Computed values

Within r²SCAN, tetragonal V₂CoRh in P4/mmm is found to have a Fermi-level density of states of 1.02 per eV per atom.

Within r²SCAN, tetragonal ZrCoCu₂ in I4/mmm is found to have a closest Cu–Cu contact distance of 2.55 Å and a shortest Zr–Co distance of 2.55 Å.

monoclinic C₁₀H₈Br₂CdN₂ in C2/c was studied in r²SCAN+rVV10, where its N 2p orbital occupancy per atom equals 3.6, its mean energy of the filled nitrogen 2p states measured from the valence band edge equals -4.14 eV, its H 1s orbital occupancy per atom equals 0.7, its mean energy of the filled hydrogen 1s states measured from the valence band edge equals -5.75 eV, its Cd 4d orbital occupancy per atom equals 10 and its mean energy of the filled cadmium 4d states measured from the valence band edge equals -6.49 eV.

V2AuN in R-3m was studied in r²SCAN, where its net magnetization equals 0.00 Bohr magnetons per atom.

Within r²SCAN, monoclinic LaBSe₃ in P2₁/c is found to have a zz component of the La electric-field-gradient tensor in its principal axis system of 7.69 ×10²¹ V/m², an EFG asymmetry (La) of 0.25, a magnitude of C_Q(La) of 38.3 MHz, a highest nuclear quadrupole resonance frequency of lanthanum of 8.16 MHz, a zz component of the B electric-field-gradient tensor in its principal axis system of -1.96 ×10²¹ V/m² and an EFG asymmetry (B) of 0.21.

Within r²SCAN, tetragonal DyRuAsO in P4/nmm is found to have an absorptive part ε_2 of the interband dielectric function averaged from 800 to 2500 nm of 4.7.

tetragonal Y₂Be₂GeO₇ in P4̄2₁m was studied in r²SCAN, where its Y 4d orbital occupancy per atom equals 1.1, its mean energy of the filled yttrium 4d states measured from the valence band edge equals -2.18 eV, its Ge 4s orbital occupancy per atom equals 0.5, its mean energy of the filled germanium 4s states measured from the valence band edge equals -7.11 eV, its Ge 4p orbital occupancy per atom equals 1.0 and its mean energy of the filled germanium 4p states measured from the valence band edge equals -4.27 eV.

Within r²SCAN, tetragonal PtS (platinous sulfide) in P4₂/mmc is found to have a bulk modulus of 144 GPa.